Computed values

According to r2SCAN meta-GGA, the Sn$_{5}$Co$_{2}$La$_{4}$(0 0 1) surface (Amm2) has a non-dissociative NH$_{3}$ adsorption energy with the r2SCAN functional of -0.71 eV.
At the r2SCAN meta-GGA level, the Sc$_{3}$AsS$_{2}$(1 0 3) surface (Immm) shows a non-dissociative NH$_{3}$ adsorption energy with the r2SCAN functional of -0.90 eV.
At the r2SCAN meta-GGA level, the (0001) surface of Zr2TaFe8Al (R3m) shows a non-dissociative NH$_{3}$ adsorption energy with the r2SCAN functional of -0.62 eV.
At the r2SCAN meta-GGA level, the Tm$_{3}$AsS$_{2}$(1 0 3) surface (Immm) shows a non-dissociative NH$_{3}$ adsorption energy with the r2SCAN functional of -0.92 eV.
According to r2SCAN meta-GGA, the (110) surface of Cu2TiAl (Fm-3m) has a non-dissociative NH$_{3}$ adsorption energy with the r2SCAN functional of -1.32 eV.
According to r2SCAN meta-GGA, the (0001) surface of ScNi3Ga2 (P63/mmc) has a non-dissociative NH$_{3}$ adsorption energy with the r2SCAN functional of -0.75 eV.
At the r2SCAN meta-GGA level, the C40 niobium disilicide(11-21) surface (P6$_{2}$22) shows a non-dissociative NH$_{3}$ adsorption energy with the r2SCAN functional of -1.37 eV.
According to r2SCAN meta-GGA, the nickel arsenic sulfide(1 0 0) surface (P2$_{1}$3) has a non-dissociative NH$_{3}$ adsorption energy with the r2SCAN functional of -0.66 eV.
At the r2SCAN meta-GGA level, the (11-1) surface of Au3GaAl2 (P21/m) shows a non-dissociative NH$_{3}$ adsorption energy with the r2SCAN functional of -1.18 eV.
At the r2SCAN meta-GGA level, the Eu$_{3}$Ge$_{5}$(10-10) surface (P-62m) shows a non-dissociative NH$_{3}$ adsorption energy with the r2SCAN functional of -1.00 eV.
According to r2SCAN meta-GGA, trigonal Zn2EuSb2 (0001) (P-3m1, #164) has a non-dissociative NH$_{3}$ adsorption energy with the r2SCAN functional of -0.76 eV.
At the r2SCAN meta-GGA level, the In$_{5}$Hg$_{4}$Se(1 0 -2) surface (R-3m) shows a non-dissociative NH$_{3}$ adsorption energy with the r2SCAN functional of -0.51 eV.
At the r2SCAN meta-GGA level, the (210) surface of Sc2Ge (Pnma) shows a non-dissociative NH$_{3}$ adsorption energy with the r2SCAN functional of -1.15 eV.
According to r2SCAN meta-GGA, the Sc$_{4}$AsTe$_{3}$(10-10) surface (P6$_{3}$/mmc) has a non-dissociative NH$_{3}$ adsorption energy with the r2SCAN functional of -1.16 eV.
According to r2SCAN meta-GGA, the Ga$_{2}$Cu$_{3}$Pr(1 1 0) surface (Cmmm) has a non-dissociative NH$_{3}$ adsorption energy with the r2SCAN functional of -0.82 eV.
At the r2SCAN meta-GGA level, the Zn$_{6}$Ba$_{2}$Ge$_{3}$(10-10) surface (P-62m) shows a non-dissociative NH$_{3}$ adsorption energy with the r2SCAN functional of -0.77 eV.
At the r2SCAN meta-GGA level, the BiSn$_{5}$La$_{8}$(3 1 0) surface (I-4) shows a non-dissociative NH$_{3}$ adsorption energy with the r2SCAN functional of -1.06 eV.
At the r2SCAN meta-GGA level, the Pb$_{2}$Ni$_{2}$LaCa(0001) surface (P-3m1) shows a non-dissociative NH$_{3}$ adsorption energy with the r2SCAN functional of -0.70 eV.
According to r2SCAN meta-GGA, the (11-20) surface of Li5MgPb3 (P3m1) has a non-dissociative NH$_{3}$ adsorption energy with the r2SCAN functional of -0.96 eV.
At the r2SCAN meta-GGA level, the La$_{9}$Sb$_{5}$O$_{5}$(0 0 1) surface (P4/n) shows a non-dissociative NH$_{3}$ adsorption energy with the r2SCAN functional of -0.72 eV.
At the r2SCAN meta-GGA level, the NiY$_{5}$S$_{4}$(1 0 1) surface (C2/m) shows a non-dissociative NH$_{3}$ adsorption energy with the r2SCAN functional of -0.97 eV.
According to r2SCAN meta-GGA, the (110) surface of Mn2FeGe (F-43m) has a non-dissociative NH$_{3}$ adsorption energy with the r2SCAN functional of -0.86 eV.
At the r2SCAN meta-GGA level, the SnGa$_{2}$MgAs$_{4}$(1 0 2) surface (I-42m) shows a non-dissociative NH$_{3}$ adsorption energy with the r2SCAN functional of -1.25 eV.
According to r2SCAN meta-GGA, the ZrHf$_{3}$O(1 0 0) surface (Cm) has a non-dissociative NH$_{3}$ adsorption energy with the r2SCAN functional of -1.11 eV.